Within HSE06+D3, AlOF (aluminum fluoride oxide) in P2_1/c is found to have a magnetic moment of 0.00 Bohr magnetons per atom. Within HSE06 hybrid DFT, PbAu2Cl4 in P4/mmm is found to have a computed band gap Eg of 2.89 eV.